When Nb3V3Rh2 (R32, #155) is calculated with r²SCAN, the shear modulus G is 98.2 GPa, the E is 256 GPa, the Poisson coefficient is 0.31, the crystallographic density Dx is 8.67 g/cm³, the hydrostatic bulk modulus is 220 GPa and the universal anisotropy is 0.42.
We ran r²SCAN on LaRhSi (P213, #198) and found that its electric field gradient (EFG) Vzz at silicon nuclei is 4.04 ×10²¹ V/m² and its (Vxx − Vyy)/Vzz at the Si site is 0.00.